Computed values

aluminum trifluoride (AlF₃), recoiling Al atom, α-AlF₃ structure, bonded to 6 F, 176-atom supercell at 0 K, recoil about 3° from [0001] and 52° from the nearest bond direction, passing 1.4 Å from the F atom 1.1 Å ahead, single trajectory at a 9.09 eV recoil / r²SCAN molecular dynamics / number of surviving Al vacancies: 1 / number of surviving F vacancies: 0.00 / number of displaced atoms remaining (interstitial, off-site or antisite): 1 / N_repl (same-species replacements): 0.00 / final displacement of the primary knock-on atom: 1.9 Å